Computed values

PBEsol run on cubic V6CuNi [Pm-3, no. 200] (remark: doubtful) finished: electron-phonon coupling strength λ = 1.544, 300 K electron mean free path = 0.826 nm
r2SCAN run on orthorhombic TiNb2Pt [Ama2, no. 40] finished: electron-phonon coupling strength λ = 0.435, 300 K electron mean free path = 4.357 nm
r2SCAN run on orthorhombic PdPtGeSi [Pmc2_1, no. 26], fixed CoPtGeSi cell finished: electron-phonon coupling strength λ = 0.297, 300 K electron mean free path = 11.41 nm
r2SCAN run on cubic Y3InN [Pm-3m, no. 221] finished: electron-phonon coupling strength λ = 0.212, 300 K electron mean free path = 9.739 nm
PBEsol run on PtCoO2 delafossite, applied [1-100]–[11-20] shear of +3% finished: electron-phonon coupling strength λ = 0.068, 300 K electron mean free path = 52.25 nm
PBEsol run on CoNiCuAl3 [P3m1], -0.8% biaxial strain in the (11-20) plane finished: electron-phonon coupling strength λ = 0.205, 300 K electron mean free path = 17.79 nm
r2SCAN run on cubic Pt7Ag [Fm-3m, no. 225] finished: electron-phonon coupling strength λ = 0.502, 300 K electron mean free path = 5.732 nm
r2SCAN run on L12 Ni3Si (remark: doubtful) finished: electron-phonon coupling strength λ = 0.124, 300 K electron mean free path = 9.346 nm
r2SCAN run on orthorhombic TaNb2C2 [Immm, no. 71] finished: electron-phonon coupling strength λ = 0.337, 300 K electron mean free path = 8.270 nm
r2SCAN run on orthorhombic Mo2Al [Cmcm, no. 63] finished: electron-phonon coupling strength λ = 0.452, 300 K electron mean free path = 6.254 nm
PBEsol run on orthorhombic CoGe2 [Pnnm, no. 58] finished: electron-phonon coupling strength λ = 0.489, 300 K electron mean free path = 4.117 nm
PBEsol run on orthorhombic IrPt3 [Pmmm, no. 47] finished: electron-phonon coupling strength λ = 0.534, 300 K electron mean free path = 4.156 nm